Simulation summary

formula	symmetry	case	functional	remark	result
Fe₃CoPtNi₇	#47	-	r2SCAN	-	formation energy -0.15 eV per atom
In₃GaTe₃Se	#8	+1.5% [010] uniaxial strain	r2SCAN	-	lattice constant a 14.18 Å; lattice constant b 4.370 Å; lattice constant c 7.384 Å; density 6.468 g/cm³; mean distance to the nearest neighbour 2.947 Å; shortest distance from Se to its first shell of neighbours 2.905 Å
Pd₅Cu	#123	-	vdW-DF3-opt1	-	theoretical band gap 0.00 eV
Fe₃Co₂PdNi₆	#25	-	PBEsol	-	density of states within about 0.4 eV of the Fermi level 0.828 states/eV per atom; spin polarisation near the Fermi level -51.89 %; largest spin moment on one atom 2.908 μB
PtI₃	#150	-	LAK	-	density of states within about 0.4 eV of the Fermi level 0.586 states/eV per atom
TaWMo4RuIr	Pmm2	-	r2SCAN	-	density of states within about 0.2 eV of the Fermi level 1.025 states/eV per atom
AlB₄P₃As₂	#160	-	r2SCAN	-	lattice constant a 3.394 Å; lattice constant c 42.39 Å; density 3.688 g/cm³; mean distance to the nearest neighbour 2.020 Å
Mn₃Al₂Ge	#65	-	PBEsol	-	lattice constant a 3.799 Å; lattice constant b 11.39 Å; lattice constant c 3.503 Å; density 6.384 g/cm³; mean distance to the nearest neighbour 2.574 Å
Bi2Te3-type In2Te3	R-3m	at 2 GPa	r2SCAN+D3(BJ)	-	change in volume -4.933 %
VSe	P63/mmc	+2.4% uniaxial strain along [1-100], other dimensions held	r2SCAN	not the ground state	theoretical band gap 0.00 eV
ScIrCoSn	#216	-	HSE06	-	theoretical band gap 0.00 eV
CaVS₃	#62	-	PBEsol	-	theoretical band gap 0.00 eV
La4SbAs2Te	P2/m	-	PET-MAD-S 1.6 (machine-learned potential)	-	lowest optical phonon at the zone centre (negative if imaginary) 62.01 cm⁻¹
Co₂Ge₃	#15	-	r2SCAN	-	formation energy -0.02 eV per atom
TaNbSn₄	#97	biaxially strained by +1.5% in the (110) plane	SevenNet-l3i5 (machine-learned potential)	-	volume 23.1 Å³ per atom
Ru₂FeAl	#225	noncoplanar tetrahedral spin state	r2SCAN	-	largest spin moment on one atom 3.053 μB
FeRh₂Te₄	#2	-	PBEsol	-	density of states within about 0.4 eV of the Fermi level 0.625 states/eV per atom; largest spin moment on one atom 1.451 μB
Be₄FePb	#216	-	PBEsol	-	bulk modulus 131 GPa
Cu₂BiSbS₂Cl₄	#38	-	LDA	-	electron effective mass 0.41 electron masses
HfGa2-type TiAl₂	-	(100) plane strained biaxially by -2.4%, remaining dimensions unchanged	MACE-MPA-0 (machine-learned potential)	-	energy relative to the unstrained cell 17.25 meV/atom; mean in-plane stress, positive in tension -7.824 GPa
CaRuPb₂O₆	#148	+4.5% [11̄00] uniaxial strain	LDA	-	magnetic moment 0.10 μB per atom
Ag₄SeF₂	#139	-	M06-SX	-	theoretical band gap 2.13 eV
BiSb₃P₄Se₄	#1	at the lattice parameters of BiSb₃P₄S₄	HSE06+D3(BJ)	-	theoretical band gap 0.91 eV
MgZrNi₄	#216	-	revTPSS	-	density of states within about 0.2 eV of the Fermi level 0.601 states/eV per atom